Calculated properties

Within LDA, KAlSiO4 in I-4 is found to have an electron effective mass of 0.51 m_e.
Within r2SCAN, Ba4Cu3Au in P-6m2 is found to have a formation energy of -0.22 eV/atom.
1T-niobium ditelluride (-1.5% uniaxial strain along [1-100]) was studied in rev-vdW-DF2, where its lowest optical phonon at the zone centre (negative if imaginary) equals 106.2 cm⁻¹.
In2N in R-3m was studied in r²SCAN+D3(BJ), where its lowest optical phonon at the zone centre (negative if imaginary) equals 37.63 cm⁻¹.
Within PET-MAD-S 1.6 (machine-learned potential), Ag3HF2 in P-3m1 is found to have a lowest optical phonon at the zone centre (negative if imaginary) of -211.5 cm⁻¹.
Mg2NbPd3 in P4/mmm (+2% biaxial strain in the (100) plane) was studied in PBEsol, where its lowest optical phonon at the zone centre (negative if imaginary) equals 77.13 cm⁻¹.
tI16-B2CO (at 2.5 GPa) was studied in r2SCAN (remark: without LO-TO splitting), where its highest zone-center phonon equals 1235 cm-1.
RbBrF2 in P63/mmc was studied in AM05, where its formation energy equals -1.93 eV/atom.
Within r2SCAN, Ca2IrO3 in Immm (remark: without LO-TO splitting) is found to have a highest zone-center phonon of 838 cm-1.
Within MACE-MPA-0 (machine-learned potential), BeCuSn2As4 in I-42m (remark: without LO-TO splitting) is found to have a highest zone-center phonon of 467 cm-1.
Ti3Mo2Ge3C8 in P3m1 (on the lattice of Ti3Mo2Si3C8) was studied in HSE06, where its computed band gap equals 0.00 eV.
KBrCl2 in P63/mmc was studied in r2SCAN (remark: without LO-TO splitting), where its highest zone-center phonon equals 301 cm-1.
Within r²SCAN-L, Ti2FeIr2PdAl2 in P-4m2 is found to have a volume of 14.1 Å³/atom.
Fe2PdPt in I-4m2 was studied in r2SCAN, where its density equals 12.38 g/cm³, its mean distance to the nearest neighbour equals 2.658 Å, its mean distance from Pt to its 12 nearest neighbours equals 2.697 Å and its mean distance from Pd to its 12 nearest neighbours equals 2.697 Å.
Within TASK, BaLa2Se3 in P-3m1 is found to have a density of states within about 0.2 eV of the Fermi level of 0.405 states/eV per atom.
Cs3AuO in Pm-3m was studied in r2SCAN, where its mean distance to the nearest neighbour equals 3.148 Å, its lattice constant a equals 5.814 Å and its mean distance from the Cs site to its 2 nearest neighbours equals 2.907 Å.